amorphous InGaZnO4 (cooled at 270 K/ps), Ga atom (bonded to 4 O; to 5 O without the defect; 3.66 Å from the defect) at an O vacancy (charge +2; the missing O was bonded to 1 In and 2 Zn; nearest metals Zn at 1.9 Å, Zn at 2.3 Å, In at 2.4 Å, Zn at 3.3 Å and In at 3.3 Å) / r2SCAN (remark: not checked against measurements; a learned potential made the glass; without the cell's charged background, about 0.2 eV higher per unit of positive charge; with the core hole its sign may differ) / initial-state Ga 1s core-level shift (CLS) from the mean Ga binding energy in the defect-free film -0.02 eV / initial-state Ga 1s core-level binding energy shift relative to the same atom in the defect-free structure -0.02 eV